DFT results

When the (102) surface of Pd4InSi (space group Pnma) is calculated with r²SCAN, the work function is 4.35 eV. When the (111) facet of La3Ni2Ge2 (space group Pbcm) (treated as non-magnetic) is calculated with GGA-PBEsol, the work function is 2.75 eV. When the (010) facet of TiTa2C3 (space group Immm) is calculated with r²SCAN, the work function is 3.52 eV. When the (100) facet of RuNbO4 (space group I4_1md) is calculated with r²SCAN, the work function is 5.87 eV. We ran r²SCAN on the (001) surface of Rh2InSi (space group Pmmn) and found that its work function is 3.80 eV. When the (10-10) surface of Mn3Pt (space group P63/mmc) is calculated with r²SCAN, the work function is 4.59 eV. When the (015) facet of MnFe4 (space group Fmmm) is calculated with r²SCAN, the work function is 3.74 eV. We ran r²SCAN+rVV10 on the (100) surface of Rb6Au2Se (space group Immm) and found that its work function is 2.09 eV.